According to rev-vdW-DF2, the band of the bend of OH bonded to Si (the highest in wavenumber of 4 such; one mode per cell) at the reacting site before the step O-H* + Hf(NEtMe)4 → O-Hf(NEtMe)3* + HNEtMe on a-SiO₂ surface at a coverage of 4.1 OH/nm² (lateral cell size 1.5 nm²) (remark: not checked against measurements; one small patch, and a learned potential made the glass) has an infrared intensity I⊥ (per cell, field perpendicular to the surface plane) of 22 km/mol.

According to DFT (PBEsol), the band of the symmetric C-H stretch of CH3 bonded to Si (3 modes per cell) at the reacting site after the step Si-H* + SiMe3Cl → Si-SiMe3* + HCl on H-terminated Si(100)-(2×1) (one H per dimer atom) (lateral cell size 1.2 nm²) (remark: not checked against measurements; the product may have lower forms; rough, from few k-points) has an in-plane infrared intensity Ix + Iy per cell of 6.4 km/mol.